[MACE-MPA-0 (machine-learned potential)] monoclinic Hg₂Sn₂SeTe₃ (C2/m): K_0 = 37 GPa